Q: What does r²SCAN+rVV10 give for C10H18O6 in #14?
A: The formation energy is -0.5 eV atom⁻¹.

Task: estimate the r²SCAN result for AlZn4Pt3Sr2 in #115.
Answer: formation energy -0.7 eV atom⁻¹

Q: What does r²SCAN give for Sn6RhLa2 in #38?
A: The formation energy is -0.6 eV atom⁻¹.

Task: estimate the r²SCAN+rVV10 result for C2H6KNO4S2 in #14.
Answer: formation energy -0.7 eV atom⁻¹

Task: estimate the r²SCAN result for Ni2HfLaSi2 in #164.
Answer: formation energy -0.8 eV atom⁻¹

Q: What does r²SCAN give for Al3Ni4Ta in #166?
A: The formation energy is -0.5 eV atom⁻¹.

Task: estimate the r²SCAN+U result for CoAcNaO4 in #11.
Answer: formation energy -2.1 eV atom⁻¹

Q: What does r²SCAN give for AgPd2Y in #225?
A: The formation energy is -0.6 eV atom⁻¹.

Task: estimate the r²SCAN result for Ga3IrMg in #11.
Answer: formation energy -0.3 eV atom⁻¹

Task: estimate the r²SCAN result for ScRh2Ir in Cmmm.
Answer: formation energy -0.6 eV atom⁻¹

Task: estimate the r²SCAN result for Y2Cu4ZnGe3 in P-4m2.
Answer: formation energy -0.5 eV atom⁻¹

Q: What does r²SCAN give for Eu7Au3 in P63mc?
A: The formation energy is -0.6 eV atom⁻¹.

Task: estimate the r²SCAN result for RbAgSeO4 in P63.
Answer: formation energy -1.0 eV atom⁻¹

Q: What does r²SCAN give for ZrVGe in P4/nmm?
A: The formation energy is -0.8 eV atom⁻¹.

Task: estimate the r²SCAN+U result for TiCoY2O6 in #14.
Answer: formation energy -3.3 eV atom⁻¹

Q: What does r²SCAN give for RhHo2Ge2 in #12?
A: The formation energy is -1.0 eV atom⁻¹.